DFT results

According to r2SCAN and r2SCAN+rVV10, 4H-Se2Sn [P63mc] has a largest linear electro-optic coefficient of 3.14 pm/V, a max. electro-optic FOM (n³r) of 83.3 pm/V and a maximum electro-optic figure of merit n³r/ε (ε along the field) of 7.91 pm/V.
At the r2SCAN level, MoN4WZn2 [P-6m2] shows a largest linear electro-optic coefficient of 0.11 pm/V, a max. electro-optic FOM (n³r) of 6.10 pm/V and a maximum electro-optic figure of merit n³r/ε (ε along the field) of 0.17 pm/V.
At the r2SCAN and r2SCAN+rVV10 level, Mg4SSe3 [Pmn21] shows a largest linear electro-optic coefficient of 1.29 pm/V, a max. electro-optic FOM (n³r) of 11.1 pm/V and a maximum electro-optic figure of merit n³r/ε (ε along the field) of 1.59 pm/V.
According to r2SCAN, ScSnF7 [P21] has a largest linear electro-optic coefficient of 0.61 pm/V, a max. electro-optic FOM (n³r) of 2.17 pm/V and a maximum electro-optic figure of merit n³r/ε (ε along the field) of 0.27 pm/V.
At the r2SCAN level, AuGeLa3S7 [P63] shows a largest linear electro-optic coefficient of 0.94 pm/V, a max. electro-optic FOM (n³r) of 17.2 pm/V and a maximum electro-optic figure of merit n³r/ε (ε along the field) of 1.09 pm/V.
According to r2SCAN, Cu6NbS8Ta [P-4m2] has a largest linear electro-optic coefficient of 0.80 pm/V, a max. electro-optic FOM (n³r) of 11.7 pm/V and a maximum electro-optic figure of merit n³r/ε (ε along the field) of 1.87 pm/V.
At the r2SCAN and r2SCAN+rVV10 level, GaTe [R3m] shows a largest linear electro-optic coefficient of 2.45 pm/V, a max. electro-optic FOM (n³r) of 69.1 pm/V and a maximum electro-optic figure of merit n³r/ε (ε along the field) of 6.04 pm/V.
According to r2SCAN, BaSi4O9 [P-6c2] has a largest linear electro-optic coefficient of 1.10 pm/V, a max. electro-optic FOM (n³r) of 5.12 pm/V and a maximum electro-optic figure of merit n³r/ε (ε along the field) of 0.67 pm/V.
According to r2SCAN, BiMgO3 [R3] has a largest linear electro-optic coefficient of 7.57 pm/V, a max. electro-optic FOM (n³r) of 86.5 pm/V and a maximum electro-optic figure of merit n³r/ε (ε along the field) of 3.65 pm/V.
According to r2SCAN, AsCoS [P213] has a largest linear electro-optic coefficient of 0.18 pm/V, a max. electro-optic FOM (n³r) of 15.0 pm/V, a maximum electro-optic figure of merit n³r/ε (ε along the field) of 0.65 pm/V and a refr. index of 4.336.
According to r2SCAN and r2SCAN+rVV10, Zn2TeSe [Cm] has a largest linear electro-optic coefficient of 3.41 pm/V, a max. electro-optic FOM (n³r) of 66.0 pm/V and a maximum electro-optic figure of merit n³r/ε (ε along the field) of 6.62 pm/V.
At the r2SCAN and r2SCAN+rVV10 level, Mg2Cd2TeSe3 [C2] shows a largest linear electro-optic coefficient of 3.05 pm/V, a max. electro-optic FOM (n³r) of 38.3 pm/V and a maximum electro-optic figure of merit n³r/ε (ε along the field) of 4.63 pm/V.
At the r2SCAN and r2SCAN+rVV10 level, As2Ba2Cd [Cmc21] shows a largest linear electro-optic coefficient of 1.11 pm/V, a max. electro-optic FOM (n³r) of 33.2 pm/V and a maximum electro-optic figure of merit n³r/ε (ε along the field) of 1.95 pm/V.
According to r2SCAN, Be3O4Sr [P-62c] has a largest linear electro-optic coefficient of 0.25 pm/V, a max. electro-optic FOM (n³r) of 1.27 pm/V and a maximum electro-optic figure of merit n³r/ε (ε along the field) of 0.16 pm/V.
At the r2SCAN level, Cd3ZnS4 [P-43m] shows a largest linear electro-optic coefficient of 3.42 pm/V, a max. electro-optic FOM (n³r) of 44.2 pm/V, a maximum electro-optic figure of merit n³r/ε (ε along the field) of 4.88 pm/V and a refr. index of 2.347.
At the r2SCAN and r2SCAN+rVV10 level, trigonal Se shows a largest linear electro-optic coefficient of 11.3 pm/V, a max. electro-optic FOM (n³r) of 301 pm/V and a maximum electro-optic figure of merit n³r/ε (ε along the field) of 30.3 pm/V.
According to r2SCAN and r2SCAN+rVV10, CaAu2F12 [C2] has a largest linear electro-optic coefficient of 0.82 pm/V, a max. electro-optic FOM (n³r) of 3.48 pm/V and a maximum electro-optic figure of merit n³r/ε (ε along the field) of 0.87 pm/V.
At the r2SCAN and r2SCAN+rVV10 level, Mo3S4Se2 [P3m1] shows a largest linear electro-optic coefficient of 1.21 pm/V, a max. electro-optic FOM (n³r) of 14.9 pm/V and a maximum electro-optic figure of merit n³r/ε (ε along the field) of 2.78 pm/V.
According to r2SCAN and r2SCAN+rVV10, Ag2Ga2SeTe3 [C2] has a largest linear electro-optic coefficient of 8.07 pm/V, a max. electro-optic FOM (n³r) of 234 pm/V and a maximum electro-optic figure of merit n³r/ε (ε along the field) of 19.8 pm/V.
According to r2SCAN, Bi2WO6 [Pca21] has a largest linear electro-optic coefficient of 13.0 pm/V, a max. electro-optic FOM (n³r) of 174 pm/V and a maximum electro-optic figure of merit n³r/ε (ε along the field) of 4.74 pm/V.
At the r2SCAN and r2SCAN+rVV10 level, MoTe2 [P-6m2] shows a largest linear electro-optic coefficient of 0.06 pm/V, a max. electro-optic FOM (n³r) of 5.00 pm/V and a maximum electro-optic figure of merit n³r/ε (ε along the field) of 0.25 pm/V.
At the r2SCAN and r2SCAN+rVV10 level, AgGaTeSe [Cc] shows a largest linear electro-optic coefficient of 8.19 pm/V, a max. electro-optic FOM (n³r) of 220 pm/V and a maximum electro-optic figure of merit n³r/ε (ε along the field) of 19.1 pm/V.
According to r2SCAN and r2SCAN+rVV10, Ag2InAlTe4 [I-4] has a largest linear electro-optic coefficient of 7.10 pm/V, a max. electro-optic FOM (n³r) of 178 pm/V and a maximum electro-optic figure of merit n³r/ε (ε along the field) of 16.6 pm/V.
According to r2SCAN and r2SCAN+rVV10, P2Se6Ti [R3] has a largest linear electro-optic coefficient of 2.76 pm/V, a max. electro-optic FOM (n³r) of 90.8 pm/V and a maximum electro-optic figure of merit n³r/ε (ε along the field) of 6.13 pm/V.
According to r2SCAN and r2SCAN+rVV10, MoS3SeW [P-6m2] has a largest linear electro-optic coefficient of 0.24 pm/V, a max. electro-optic FOM (n³r) of 12.9 pm/V and a maximum electro-optic figure of merit n³r/ε (ε along the field) of 0.91 pm/V.
According to r2SCAN, SrHgO2 [R-3m] has a largest linear electro-optic coefficient of 0.00 pm/V, a max. electro-optic FOM (n³r) of 0.00 pm/V and a maximum electro-optic figure of merit n³r/ε (ε along the field) of 0.00 pm/V.
According to r2SCAN, HfNbO12P3 [R3c] has a largest linear electro-optic coefficient of 2.93 pm/V, a max. electro-optic FOM (n³r) of 15.3 pm/V and a maximum electro-optic figure of merit n³r/ε (ε along the field) of 1.53 pm/V.
At the r2SCAN and r2SCAN+rVV10 level, AgAlP2Se6 [C2] shows a largest linear electro-optic coefficient of 4.05 pm/V, a max. electro-optic FOM (n³r) of 111 pm/V and a maximum electro-optic figure of merit n³r/ε (ε along the field) of 8.11 pm/V.
According to r2SCAN and r2SCAN+rVV10, S2Se [C2] has a largest linear electro-optic coefficient of 5.04 pm/V, a max. electro-optic FOM (n³r) of 49.5 pm/V and a maximum electro-optic figure of merit n³r/ε (ε along the field) of 10.1 pm/V.
According to r2SCAN, half-Heusler CoSnTa has a largest linear electro-optic coefficient of 1.87 pm/V, a max. electro-optic FOM (n³r) of 160 pm/V, a maximum electro-optic figure of merit n³r/ε (ε along the field) of 5.42 pm/V and a refr. index of 4.402.
At the r2SCAN and r2SCAN+rVV10 level, La5InSe8 [I-4] shows a largest linear electro-optic coefficient of 1.00 pm/V, a max. electro-optic FOM (n³r) of 29.1 pm/V and a maximum electro-optic figure of merit n³r/ε (ε along the field) of 1.22 pm/V.
At the r2SCAN and r2SCAN+rVV10 level, Bi2Te2S [R3m] shows a largest linear electro-optic coefficient of 9.90 pm/V, a max. electro-optic FOM (n³r) of 503 pm/V and a maximum electro-optic figure of merit n³r/ε (ε along the field) of 26.5 pm/V.